Computed values

hybrid DFT (HSE06) gives BaTiV2O8 in C2/m, monoclinic a lattice parameter a of 8.906 Å, a lattice constant b of 5.551 Å, a c of 7.540 Å, a mass per unit volume of 3.701 g cm⁻³, a mean NN distance of 1.793 Å and a ∠(a, c) of the conventional cell of 92.38 degrees. DFT (r2SCAN) gives Ba2N2H in C2/c, monoclinic a lattice parameter a of 14.18 Å, a lattice constant b of 4.250 Å, a c of 7.099 Å, a mass per unit volume of 4.846 g cm⁻³, a mean NN distance of 2.118 Å and a ∠(a, c) of the conventional cell of 103.3 degrees. DFT (r2SCAN) gives YZnSn2 in P4/nmm, tetragonal a lattice parameter a of 4.336 Å, a c of 9.893 Å, a mass per unit volume of 6.995 g cm⁻³, a mean NN distance of 2.947 Å, a shortest center-to-vertex distance in the Sn coordination polyhedron of 2.787 Å and a longest center-to-vertex distance in the Sn coordination polyhedron of 3.295 Å. DFT (r2SCAN) gives ordered Cd0.2Mg0.8S0.8Se0.2 in I-4m2, tetragonal a lattice parameter a of 4.080 Å, a c of 28.71 Å, a mass per unit volume of 2.897 g cm⁻³, a mean NN distance of 2.476 Å, a shortest center-to-vertex distance in the S coordination polyhedron of 2.453 Å and a longest center-to-vertex distance in the S coordination polyhedron of 2.541 Å. DFT (r2SCAN) gives In3AlN3P in Cm, monoclinic a lattice parameter a of 7.288 Å, a lattice constant b of 7.156 Å, a c of 6.061 Å, a mass per unit volume of 5.693 g cm⁻³, a mean NN distance of 2.062 Å and a ∠(a, c) of the conventional cell of 124.9 degrees. DFT (r2SCAN) predicts that cubic barium zirconium oxide has a lattice parameter a of 4.205 Å, a mass per unit volume of 6.176 g cm⁻³ and a mean NN distance of 2.277 Å. In the lab, it shows a = 4.19 Å and a density of 6.23 g/cm³ (cubic perovskite, theoretical density). DFT (r2SCAN) gives Re2NiSn3 in Cmmm a lattice parameter a of 5.306 Å, a lattice constant b of 9.653 Å, a c of 4.531 Å, a mass per unit volume of 11.27 g cm⁻³, a mean NN distance of 2.676 Å and an average distance from Ni to its 10 nearest neighbors of 2.721 Å. DFT (r2SCAN) gives Sc6Al2CN in Fm-3m, cubic (+2.4% uniaxial strain along [111]) a lattice parameter a of 8.951 Å, a mass per unit volume of 3.240 g cm⁻³, a mean NN distance of 2.413 Å, a shortest center-to-vertex distance in the Sc coordination polyhedron of 2.230 Å, a longest center-to-vertex distance in the Sc coordination polyhedron of 2.246 Å and an average transverse strain of -0.402 %. DFT (r2SCAN) predicts that La3In2Ga in P-3m1, trigonal (+1.5% uniaxial strain along [11-20]) has a lattice parameter a of 5.497 Å, a c of 6.755 Å, a mass per unit volume of 6.654 g cm⁻³, a mean NN distance of 3.334 Å, a shortest center-to-vertex distance in the Ga coordination polyhedron of 3.321 Å and a longest center-to-vertex distance in the Ga coordination polyhedron of 3.378 Å. r²SCAN+D3(BJ) gives HfSnS2Se2 in P-1 a lattice parameter a of 3.707 Å, a lattice constant b of 6.464 Å, a c of 7.176 Å, a mass per unit volume of 5.835 g cm⁻³, a mean NN distance of 2.604 Å and an average distance from Hf to its 6 nearest neighbors of 2.634 Å. DFT (r2SCAN) gives Nb5VMo2 in C2, monoclinic (-3% uniaxial strain along [100]) a lattice parameter a of 5.376 Å, a lattice constant b of 9.267 Å, a c of 5.683 Å, a mass per unit volume of 8.778 g cm⁻³, a mean NN distance of 2.687 Å and a shortest center-to-vertex distance in the Mo coordination polyhedron of 2.681 Å. hybrid DFT (HSE06) predicts that Ba3O2S in P-3m1, trigonal has a lattice parameter a of 4.093 Å, a c of 10.14 Å, a mass per unit volume of 5.375 g cm⁻³ and a mean NN distance of 2.864 Å.